Lu4 S4 Se1 Te1 (space group C2/m) by HSE06 hybrid DFT => average distance d_avg from Lu to the 6 nearest atoms 2.756 Å
YLuGe2O7 (space group C2) by r2SCAN meta-GGA => average distance d_avg from Lu to the 6 nearest atoms 2.216 Å, average distance d_avg from Y to the 6 nearest atoms 2.288 Å
Lu2 O12 Sc4 Ta1 (space group P1) by r2SCAN meta-GGA => average distance d_avg from Lu to the 6 nearest atoms 2.213 Å
Lu3 P6 Y1 Zr2 (space group Amm2) by r2SCAN meta-GGA => average distance d_avg from Lu to the 6 nearest atoms 2.733 Å